DFT results

r2SCAN meta-GGA predicts that interstitial H at the core of the basal 90° Shockley partial dislocation with C core atoms in carborundum (SiC) in P63mc (4H polytype, Burgers vector 1/3⟨1-100⟩, line along ⟨11-20⟩, glide plane (0001), core structure: glide set, with the single-period reconstruction, one defect per 12.3 Å of line) has a distance from H to its nearest atom (in the bulk, charge +1) of 1.11 Å and a Löwdin charge of H (in the bulk, charge +1) of 0.27 e.

GGA-PBEsol predicts that interstitial H at the 1/2⟨111⟩ edge dislocation in W in Im-3m (Burgers vector 1/2⟨111⟩, line along ⟨112⟩, glide plane (110), one defect per 7.7 Å of line) has a distance from H to its nearest atom (in the bulk) of 1.83 Å and a Löwdin charge of H (in the bulk) of -0.12 e.